First-principles data

the reaction CCHCH2CO* → CCHCHCO* + H* on Ru(0001); r²SCAN+rVV10//rev-vdW-DF2 (remark: not checked against measurements); reaction energy (each species adsorbed separately) -0.55 eV
the reaction cyclo[C(CHCH2)CHCHCHCH]* → cyclo[C(CHCH)CHCHCHCH]* + H* on Rh(211); r²SCAN+rVV10//rev-vdW-DF2 (remark: not checked against measurements; the slab's lower magnetic state isn't used); reaction energy (each species adsorbed separately) 0.16 eV
the reaction NH3* → NH2* + H* on Mo(110) precovered with 1.7 (CH3)3CN per nm², 1.75 nm² cell; optB88-vdW//rev-vdW-DF2 (remark: not checked against measurements); reaction energy (each species adsorbed separately) -0.98 eV
amorphous SiO₂ with 4.1 OH/nm², reaction C2H5O* + H2 → EtOH + H* at a full inhibitor layer of ethanol (bound by EtOH + OH* → C2H5O* + H2O; 3.4 per nm²), surface cell area 1.45 nm²; rev-vdW-DF2//r²SCAN+rVV10 (remark: r2SCAN+rVV10 missed its lab check on layers' densities and losses; one patch of a glass that a learned potential made; the slab has a lower form); reaction energy (from the separated reactants to the adsorbed products) 0.81 eV; reaction energy (from the separated reactants to the separated products) 1.22 eV; desorption energy of the gaseous product 0.42 eV
surface reaction CF₄_ads → CF₃_ads + F_ads on single-crystal Ir(111); r²SCAN+rVV10//rev-vdW-DF2 (remark: not checked against measurements); reaction energy (each species adsorbed separately) -0.26 eV